First-principles data

compound; space group; method; magnetic moment [μB/atom]
gamma-CuI; F-43m; HSEsol; 0.00